First-principles data

crystal  case  theory  length of the new Al-O bond in the product [Å]
OH-terminated β-Ga2O3(010) with 5.8 terminal OH/nm² plus 5.8 bridging OH/nm²  reaction O-H* + AlMe3 → O-AlMe2* + CH4 (first ligand exchange), lateral cell area of 1.37 nm²  r2SCAN+rVV10  1.82